PBEsol on HSE06 geometries gives the Al_Ga–Mn_Ga pair in wurtzite GaN (P6₃mc) (charge +1, spin 3/2, about C1 symmetry, nucleus: Ga with 4 N at 1.94 to 2.00 Å, 3.2 Å from the atom with the most spin) (remark: the isotropic part lacks core polarization) a ⁶⁹Ga isotropic hyperfine coupling of 29.7 MHz and a dipolar hyperfine coupling T(⁶⁹Ga) (A∥ = A_iso + 2T) of 1.82 MHz.
r²SCAN+rVV10 gives the etch step (*N)(*O)2Si(NH2) + H2O(g) → (*O)2Si(NH2)(OH) + *NH (H2O breaking the Si-N back bond) on amorphous Si2N2O with 1.7 NH2, 3.4 OH and 3.4 NH per nm² (at the Si that starts bonded to O at 1.63, O at 1.64, N at 1.71 and N at 1.72 Å, whose 1.72 Å bond breaks, 1.18 nm² cell) (remark: not checked against measurements; its edge-sharing tetrahedra may be unusually reactive; one patch of a glass that a learned potential made; one site of one small amorphous model; the surface is metastable, as it has a lower form) a reaction energy from separated reactants to product of -0.03 eV.
ωB97X-D3(BJ) predicts that the transition state for the gas-phase abstraction reaction MoO₂Cl₂ + GeH₃ → MoO₂Cl + GeH₃Cl (on the S = 1/2 spin surface) has an imaginary frequency magnitude of 102 cm⁻¹, a molybdenum–germanium interatomic distance for the additional bond joining the reactants of 2.80 Å, a Mayer bond order of the extra molybdenum–germanium bond connecting the two reactant fragments of 0.45, a Hirshfeld fragment charge (first reactant) of -0.24 e and a net spin population (α − β) on the first reactant moiety of 0.76.
r²SCAN + T-matrix and Boltzmann transport predicts that the Au_Ge defect in zinc-blende GeSi (F-43m) (ordered model, q = +1, n_def = 1×10²⁰ cm⁻³, without phonon-carrier scattering) (remark: this method missed its lab check on dopants that give free carriers; rough, as its electronic state depends on the k-points; the real, disordered material conducts heat much less well) has an average phonon-defect scattering rate at 0.5 THz due to force-constant changes only of 1.3 ns⁻¹, an average phonon-defect scattering rate at 1 THz due to force-constant changes only of 79 ns⁻¹, an average phonon-defect scattering rate at 1.5 THz due to force-constant changes only of 350 ns⁻¹, an average phonon-defect scattering rate at 2 THz due to force-constant changes only of 78 ns⁻¹, an average phonon-defect scattering rate at 3 THz due to force-constant changes only of 83 ns⁻¹ and an average phonon-defect scattering rate at 4 THz due to force-constant changes only of 84 ns⁻¹.
PBEsol on r²SCAN+rVV10 geometries gives a slab model of the antipolar orthorhombic Pbca HfO₂ (201) surface (free-standing, 8 cation layers) (top and bottom surfaces each with 3 H₂O added per 74 Å², Miller indices of the 10.0 × 5.2 × 5.0 Å cell) (remark: the same calculation in r2SCAN+rVV10 missed its lab check) a γ_surf (mean of both faces, relative to the crystal and free H2O at 0 K) of 0.49 J m-2 and a total-energy change on adsorption per H₂O added to the pristine slab (negative if stabilizing) of -1.730 eV.
rev-vdW-DF2 gives the dissociation of adsorbed CH₂C into adsorbed CHC and H on the Al/Ru-terminated RuAl(110) surface (remark: this method missed its lab check) an activation energy (Ea) relative to the adsorbed reactant state of 0.77 eV.
PBEsol on HSE06 geometries gives the Se_N defect in β-Si₃N₄ (charge -2, spin 1/2, on the N site with 3 Si at a mean 1.74 Å, about C1 symmetry, nucleus: Si with 3 N at 1.78 to 1.81 Å and 1 Se at 2.33 Å, with the most spin) (remark: this charge is never the stable one) an atomic spin population (Voronoi partitioning) of 0.313 electrons.
r²SCAN+rVV10 gives the band of the Si-Cl stretch of Cl bonded to Mo and Si (mixed with the Mo-Si stretch of Si bonded to three Cl and Mo; one mode per cell) at the reacting site after the step SiCl4 → SiCl3* + Cl* on Mo(110) (clean) (lateral cell size 1.1 nm²) (remark: the product may have lower forms) a mean bond distance of the stretching bonds of 2.181 Å, an axial component of the bond's Cartesian interatomic force constant of 6.1 eV/Å² and a relative weight of the specified vibration in the band of 63 %.
r²SCAN+rVV10 predicts that one He atom in GeO₂ in the amorphous state (solute at rest in its lowest-energy site in one amorphous cell, centred 3.1 Å from the nearest atom of the solute-free host, minimum solute–host separation r(He–O) = 3.09 Å) (remark: a learned potential made the glass) has a rigid-host harmonic ω_max of the guest of 90 cm⁻¹ and a rigid-host harmonic frequency ω of guest mode 2 (in descending order of frequency) of 60 cm⁻¹.
PBE0-D3(BJ)//ωB97X-D3(BJ) gives the gas-phase oxidative-addition pathway from W(CO)₅ + CH₃OH to WH(CH₃O)(CO)₅ (remark: the same calculation in ωB97M-V missed its lab check on transition metals' reaction enthalpies; the path may end in a higher isomer of the product) a reaction enthalpy ΔHr (298 K) of -13.2 kJ/mol.
ωB97M-V//ωB97X-D3(BJ) predicts that gaseous Rh(CH3N(CH3)NH)F5 (remark: a species has a lower, rearranged form) has a ground-state spin multiplicity (2S+1) of 2.
harmonic transition-state theory on r²SCAN+rVV10//rev-vdW-DF2 predicts that Al(CH₃)₃Cl* + Cu* ⟶ Al(CH₃)₂Cl* + Cu(CH₃)* on the mixed Al-Cu termination of the θ phase of CuAl₂, (101) face (remark: the same calculation in rev-vdW-DF2 missed its lab check on barriers; the barrier may be too low, as DFT didn't follow the whole path; a lower minimum lies just before the saddle) has a base-10 logarithm of the per-site forward rate constant in s⁻¹ at 200 °C and unit coverages of 8.3, a base-10 logarithm of the per-site forward rate constant in s⁻¹ at 300 °C and unit coverages of 9.0 and a base-10 logarithm of the per-site forward rate constant in s⁻¹ at 400 °C and unit coverages of 9.5.
DFT (PBEsol) predicts that wurtzite-type Al₀.₇₅Sc₀.₂₅N doped with titanium on 8.33% of the cation sites and carbon on 8.33% of the anion sites (fully relaxed, one Al₃₂Sc₁₂Ti₄C₄N₄₄ SQS, uniform switching through the layered hexagonal (P6_3/mmc) structure) (remark: the same calculation in r2SCAN+rVV10 missed its lab check; real films switch at far lower fields) has a theoretical intrinsic coercivity from the steepest slope of the polarization-reversal path, forward of 9.2 MV/cm and an Ec,int from the path's maximum slope, backward direction of 6.4 MV/cm.
hybrid DFT (HSE06) gives interstitial-type O defect near the boundary of non-crystalline Al₂O₃ on non-crystalline In₃GaZn₂O₈ (3.6 Å into the amorphous Al2O3 from interface 1, bonded to 1 Al + 1 In + 1 O at charge +1, bonded to 3 Al at charge -2) (remark: one site in one model; a metastable level; not converged with the cell's size; this method missed its lab check) a thermodynamic transition level ε(-1/-2) relative to the valence band maximum of amorphous Al₂O₃ of 1.68 eV and a separation between the amorphous Al₂O₃ conduction-band edge and the -1/-2 trap level, EC − Et of 3.76 eV.
r²SCAN+rVV10 predicts that layered hexagonal (held flat) AlN with Be on 16.7% of the cation sites and Sn on 16.7% of the cation sites (stress-free, one quasi-random Al32Be8Sn8N48 cell) (remark: the same calculation in HSE06 missed its lab check) has a calculated band gap (counting any defect levels) of 1.37 eV.
optB88-vdW//rev-vdW-DF2 gives CoH(PF₃)₄ adsorbed on the Si-terminated CoSi₂(111) surface pre-covered by 6.1 Co nm⁻² (simulation cell of 1.49 nm² in the surface plane) (remark: the same calculation in rev-vdW-DF2 missed its lab check on clean surfaces; an adsorbed state may be short-lived; it binds differently on the clean surface) an adsorption energy penalty vs. the clean surface (positive = weaker binding) of -0.49 eV.
DFT (r2SCAN) predicts that an In atom (bonded to 5 O; to 6 O without the defect; 2.77 Å from the defect) at an O vacancy holding two H (charge 0; as two H on metals; the missing O was bonded to 2 In, 1 Ga and 1 Zn; nearest metals Zn at 1.7 Å, Ga at 2.0 Å, In at 2.8 Å, In at 2.8 Å and In at 3.2 Å) in non-crystalline In–Ga–Zn oxide with [In]:[Ga]:[Zn] = 3:2:1 (remark: such values missed their lab check, which had only other elements; a learned potential made the glass; includes a lasting rearrangement of the glass; the sign means little, as η is near 1) has a C_Q(¹¹⁵In) of 202 MHz and an EFG asymmetry parameter η of 0.92.
r²SCAN+rVV10 predicts that the reaction Si-O + H2S → Si-SH + H-O of one molecule with one Si-O bond in organosilicate glass (SiCOH) with one methyl group to three Si (modelled as Si30C10O55H30) (at one 1.62 Å bond picked for a low transition state, with the attacked Si bonded to 4 O, and the leaving O to 2 Si at an angle of 122° to the bond, in the product) (remark: the glass is a bond-switching model) has a net Bader charge of the silicon atom under attack of 3.11 e, a q_Bader(leaving O) of -1.45 e, a net Bader charge on the reacting molecule's S of -0.64 e and a transferred-H Bader charge of 0.64 e.
PBEsol (partly with r²SCAN force constants) + T-matrix and Boltzmann transport predicts that the N_O defect in wurtzite ZnO (P6₃mc) (defect charge +1, spin moment 2 μB, concentration 1·10²⁰ cm⁻³, RTA solution at T = 300 K, neglecting scattering by free electrons and holes) (remark: the same calculation in r2SCAN missed its lab check on dopants that give free carriers; the defect's scattering is probably a little low; leaves out scattering by the defect's spin or reorientation; from a small supercell, whose images affect the defect strongly; sensitive to a small gap between the defect's levels) has a frequency at which the cumulative κL reaches 50% of its total of 1.9 THz and a phonon MFP at 50% thermal conductivity accumulation of 100 nm.
DFT (PBEsol) predicts that Mg diffusion in the Σ9 symmetric tilt grain boundary of fcc Al with (221) boundary plane and [1-10] tilt axis (remark: the same calculation in r2SCAN missed its lab check) has a segregation energy referenced to the solute's lowest-energy site in bulk Al (negative values favor segregation) of -0.15 eV.
r²SCAN+rVV10 gives one Sr atom on free-standing monolayer 1T-PtSe2 with one Se vacancy in the upper face (where it lands from above) a Bader charge on the Sr atom of 1.52 e, a Hirshfeld moment on Sr of 0.12 Bohr magnetons, a total magnetic moment of 2 Bohr magnetons and a shortest Sr–Pt interatomic distance of 3.00 Å.
r²SCAN ΔSCF predicts that a Zn atom (neighbours O at 1.89, 1.97, 1.98 and 2.00 Å; nearest metal Zn at 2.66 Å) in non-crystalline In–Ga–Zn oxide with [In]:[Ga]:[Zn] = 1:2:1 (defect-free quenched configuration #7) (remark: not checked against measurements; a learned potential made the glass) has a XPS chemical shift ΔEb of the Zn 2p level relative to its mean in the defect-free film of 0.15 eV.
r²SCAN+rVV10 predicts that a single adsorbed nickel atom on (100)-oriented copper strained 1.5% in biaxial tension has a nearest-neighbor Cu distance at the lowest-energy site of 2.34 Å, an adatom z coordinate at its ground-state site, with the clean surface's topmost atom at z = 0 of 1.46 Å, a QTAIM (Bader) charge at the minimum-energy site of 0.00 e and a magnitude of the Hirshfeld atomic spin population N↑ − N↓ of the adatom at the minimum-energy site of 0.93 Bohr magnetons.
DFT (r2SCAN) predicts that an O atom (bonded to 3 In and 1 Zn; 3.76 Å from the defect) at an O vacancy holding one H (charge -1; as H on metal; the missing O was bonded to 1 In and 3 Zn; nearest metals Zn at 1.3 Å, In at 2.0 Å, Zn at 2.1 Å, Zn at 2.3 Å and Zn at 3.1 Å) in amorphous oxide of In and Zn in the atomic ratio 1:3 (remark: not checked against measurements; a learned potential made the glass; it may ionize in a larger cell; metals trap two of the electrons, and in HSE06 such forms are almost never as stable as charge +1; without the cell's charged background, about 0.2 eV higher per unit of positive charge; with the core hole its sign may differ) has an O 1s XPS binding energy shift (initial-state approximation) referenced to the mean of all O sites in the defect-free film of -0.10 eV and an O 1s BE shift (initial state only, same atom, defective minus pristine) of -0.18 eV.
binary-encounter-Bethe (BEB) theory on Hartree-Fock orbitals with an ωB97M-V threshold predicts that gaseous BMe(OH)2 (name: dihydroxy(methyl)borane) (remark: this method missed its lab check) has a peak value of the total electron ionisation cross-section Q_ion of 7.78 Å².
scalar-relativistic r²SCAN gives an isolated pair of neutral Tc and Re atoms (lowest electronic state found) a HOMO eigenvalue at an interatomic distance of 0.8 Å of -4.68 eV, a HOMO eigenvalue at an interatomic distance of 0.9 Å of -4.45 eV, a HOMO eigenvalue at an interatomic distance of 1 Å of -4.32 eV, a HOMO eigenvalue at an interatomic distance of 1.1 Å of -4.21 eV, a HOMO eigenvalue at an interatomic distance of 1.2 Å of -3.46 eV and a HOMO eigenvalue at an interatomic distance of 1.3 Å of -3.67 eV.
rev-vdW-DF2 gives an ordered monolayer of the amine C4H11N (R-NH2 → RNH2*, R = butyl) on unmodified iridium (111) (coverage 5.24 molecules nm⁻², 1 per surface cell) (remark: this kind of calculation missed its lab check; such tilts were far too large) a chain tilt angle from the surface normal of 11 deg.
DD-r²SCAN + one-dimensional multiphonon theory with HSE06 coupling gives Cu on Ga's site in zinc-blende GaP (F-43m) (net spin 1 μB at charge -1 and 0 μB at charge -2) (remark: from an extrapolated curve; other routes probably dominate; such values missed their lab check badly, and real capture can be far faster) a direct multiphonon hole capture cross-section at 300 K, charge state -2 of 5.9e-24 cm².
r²SCAN+rVV10 predicts that initially bare rutile SnO2(110), after replacing 4.7 O per nm² by S (1.29 nm² cell) (remark: sensitive to the slab's thickness) has a valence band maximum of the slab's upper half relative to vacuum of -7.09 eV and an E_LUMO − E_vac for the upper half of the slab of -5.24 eV.
r²SCAN-D4/SMD//B3LYP-D4 predicts that the reaction of neutral HF with Si(OH)₃-CH₂F in water that breaks the Si-C bond (cluster model of an as-made or post-plasma low-k film) (3 added explicit waters, c(etchant) = 1 mol/L, associative path instead of the lowest path located) (remark: this method missed its lab check) has an activation free energy at 25 °C (largest rise from the reactants or any earlier minimum) of 136.3 kJ/mol.
HSE06 on r²SCAN+rVV10 geometries predicts that 2H-phase MoSe₂ (P63/mmc) with 6.25% substitution of S for Se (dopant density 2.0×10²¹ cm⁻³) (non-SOC calculation, bulk layered phase, ordered array of charge-neutral dopants, undoped lattice constants from r2SCAN+rVV10) (remark: not checked against measurements) has an energy of the conduction-band valley on the K→H line at 0.25 of its length relative to the CB minimum, undoped host of 0.171 eV, a Δ energy of the conduction valley 0.25 of the way from K to H above the CBM, doped vs. undoped of -0.053 eV, an undoped-host depth of the valence-band extremum at K below the valence-band edge of 0.274 eV and a change on doping in the depth of the valence valley at K below the valence band edge of 0.034 eV.
ωB97M-V//ωB97X-D3(BJ) predicts that the gas-phase ion-pair formation e⁻ + Zr(OMe)4(NCMe) → Zr(OMe)4⁻ + MeCN⁺ + e⁻ (NCMe: acetonitrile) (remark: not checked against measurements) has a thermochemical threshold Eth(0 K) of 12.69 eV.